single tungsten adatom on Mo(110) whose surface layer is a quarter Ta / r2SCAN+rVV10 (remark: the added element's arrangement is assumed) / distance to the nearest Mo atom (at the easiest hop's saddle): 2.31 Å / height above the clean surface's outermost atom (at the easiest hop's saddle): 1.82 Å / Bader charge (at the easiest hop's saddle): -0.29 e / magnitude of its Hirshfeld spin moment (at the easiest hop's saddle): 0.00 μB